Calculated properties

r2SCAN predicts that LaOsSi3 (I4mm) has a N(EF) of 0.37 per eV per atom.